tetragonal Ag2HgSiTe4 (#82), temperature: 600, bands: hse06, carriers: holes, doping: 19 by AMSET without the carriers' screening of phonons (r2SCAN's bands fitted to HSE06's, with spin-orbit coupling) => AMSET hole drift mobility at T = 600 K 24 cm² V⁻¹ s⁻¹, hole drift mobility along the second-best axis at T = 600 K from AMSET 22 cm² V⁻¹ s⁻¹, relative contribution of polar optical phonons to hole scattering in the pure crystal at 600 K 93 %, 1/τ_POP (holes, pure crystal, 600 K) 111.7 per ps, hole mobility at p = 10¹⁹ cm⁻³ and 600 K (AMSET) 22 cm² V⁻¹ s⁻¹, AMSET electrical conductivity at 600 K for a hole concentration of 10¹⁹ cm⁻³ 36 S/cm
cubic Bi2Nb3Te5 (#217), temperature: 600, bands: hse06, carriers: holes, doping: 19 by AMSET without the carriers' screening of phonons (r2SCAN's bands fitted to HSE06's, with spin-orbit coupling) => AMSET hole drift mobility at T = 600 K 93 cm² V⁻¹ s⁻¹, hole drift mobility along the second-best axis at T = 600 K from AMSET 93 cm² V⁻¹ s⁻¹, relative contribution of polar optical phonons to hole scattering in the pure crystal at 600 K 93 %, 1/τ_POP (holes, pure crystal, 600 K) 16.8 per ps, hole mobility at p = 10¹⁹ cm⁻³ and 600 K (AMSET) 71 cm² V⁻¹ s⁻¹, AMSET electrical conductivity at 600 K for a hole concentration of 10¹⁹ cm⁻³ 114 S/cm
CuAu-type AgInS2, temperature: 600, bands: hse06, carriers: holes, doping: 19 by AMSET without the carriers' screening of phonons (r2SCAN's bands fitted to HSE06's, with spin-orbit coupling) => AMSET hole drift mobility at T = 600 K 9 cm² V⁻¹ s⁻¹, hole drift mobility along the second-best axis at T = 600 K from AMSET 9 cm² V⁻¹ s⁻¹, relative contribution of polar optical phonons to hole scattering in the pure crystal at 600 K 88 %, 1/τ_POP (holes, pure crystal, 600 K) 174.9 per ps, hole mobility at p = 10¹⁹ cm⁻³ and 600 K (AMSET) 8 cm² V⁻¹ s⁻¹, AMSET electrical conductivity at 600 K for a hole concentration of 10¹⁹ cm⁻³ 12 S/cm
monoclinic Ba2LaAg5Se6 (#12) by AMSET without the carriers' screening of phonons (r2SCAN's bands fitted to HSE06's, with spin-orbit coupling) => AMSET hole drift mobility at T = 600 K 5 cm² V⁻¹ s⁻¹, AMSET power factor S²σ at optimal hole doping at 600 K 1.8 μW/(cm K²), Seebeck coefficient calculated with AMSET at 600 K and a hole concentration of 10¹⁹ cm⁻³ 358 μV K⁻¹, dimensionless figure of merit at 600 K, optimized over hole concentration, for an assumed phonon thermal conductivity 0.10, hole drift mobility along the second-best axis at T = 600 K from AMSET 3 cm² V⁻¹ s⁻¹, 1/τ_POP (holes, pure crystal, 600 K) 345.3 per ps